First-principles data

At the r2SCAN+rVV10 level, NiSe6I2 [P-1] shows a magnetic moment per atom of 0.0 Bohr magnetons per atom. According to DD-RSH-CAM with spin-orbit coupling, InAlSe3 [R3m] has a theoretical DD-RSH-CAM minimum direct gap minus fundamental gap of 0.02 eV. At the r2SCAN+U level, LiVO(PO4) [P-1] shows a crystal density of 3.31 g/cm³ and a decomposition energy ΔEd (compound minus competing phases) of 11 meV/atom. At the DFT-HSE06 level, LiCuO2 [C2/m] shows a theoretical band gap Eg of 2.3 eV.